Task: estimate the r2SCAN+rVV10 result for the reaction CH3* + H* → CH4(g) (recombinative desorption) at two top atoms that face each other across a trough (In-CH3 and Sb-H) on otherwise clean InSb(110) (1.80 nm² cell).
Answer: Bader charge of the reacting In atom at the transition state 0.64 e, Bader charge of the reacting Sb atom at the transition state -0.34 e, Bader charge of the reacting H atom at the transition state -0.01 e and Bader charge of the reacting C atom at the transition state -0.39 e

Task: estimate the r2SCAN+rVV10 result for the reaction CH3* + H* → CH4(g) (recombinative desorption) at two top atoms that face each other across a trough (In-CH3 and N-H) on otherwise unpassivated InN(10-10) surface (1.61 nm² supercell).
Answer: Bader charge of the reacting In atom at the transition state 1.53 e, Bader charge of the reacting N atom at the transition state -1.45 e, Bader charge of the reacting H atom at the transition state 0.37 e and Bader charge of the reacting C atom at the transition state -0.42 e